DFT results

TiRbSe2, slab cut parallel to the (001) plane, about 8 Å thick (on the ordered crystal's own axes) / LDA / EA: 3.92 eV